DFT results

CsRbCaBr4 in I4mm, No. 107
functional: r²SCAN+rVV10 shifted to the HSE06 gap
long-wavelength refractive index: 1.67
optical dielectric constant: 2.79
real part of the complex refractive index at 589 nm: 1.70
static electronic birefringence: 0.007
birefringence (λ = 589 nm): 0.007
Abbe number: 35

Rb2LiBP2 in C2/m
functional: r²SCAN+rVV10 shifted to the HSE06 gap
long-wavelength refractive index: 2.25
optical dielectric constant: 5.08
real part of the complex refractive index at 589 nm: 2.53
static electronic birefringence: 0.414
birefringence (λ = 589 nm): 0.680
direct optical absorption onset E_onset at 1 μm⁻¹: 2.53 eV

TlMnVF6 in C2, No. 5
functional: r²SCAN+U shifted to the HSE06 gap
long-wavelength refractive index: 1.55
optical dielectric constant: 2.39
real part of the complex refractive index at 589 nm: 1.56
static electronic birefringence: 0.014
birefringence (λ = 589 nm): 0.015
Abbe number: 45

Zr3O3N2 in Cm
functional: r²SCAN shifted to the HSE06 gap
long-wavelength refractive index: 2.25
optical dielectric constant: 5.07
real part of the complex refractive index at 589 nm: 2.33
static electronic birefringence: 0.051
birefringence (λ = 589 nm): 0.062
Abbe number: 23

RaCaFe4O8 in P-31m, No. 162
functional: r²SCAN+U shifted to the HSE06 gap
long-wavelength refractive index: 1.99
optical dielectric constant: 3.97
real part of the complex refractive index at 589 nm: 2.05
static electronic birefringence: 0.025
birefringence (λ = 589 nm): 0.033
Abbe number: 22

Pr2H2I3Br in P3m1, No. 156
functional: r²SCAN+rVV10 shifted to the HSE06 gap
long-wavelength refractive index: 2.24
optical dielectric constant: 5.02
real part of the complex refractive index at 589 nm: 2.34
static electronic birefringence: 0.042
birefringence (λ = 589 nm): 0.056
Abbe number: 17

Pm2TbYN4 in P2/m, No. 10
functional: r²SCAN shifted to the HSE06 gap
long-wavelength refractive index: 3.33
optical dielectric constant: 11.1
real part of the complex refractive index at 589 nm: 2.80
static electronic birefringence: 0.026
birefringence (λ = 589 nm): 0.017
direct optical absorption onset E_onset at 1 μm⁻¹: 0.93 eV

C14H13N3 in P-1, No. 2
functional: r²SCAN+rVV10 shifted to the HSE06 gap
long-wavelength refractive index: 1.84
optical dielectric constant: 3.38
real part of the complex refractive index at 589 nm: 1.92
static electronic birefringence: 0.462
birefringence (λ = 589 nm): 0.560
Abbe number: 13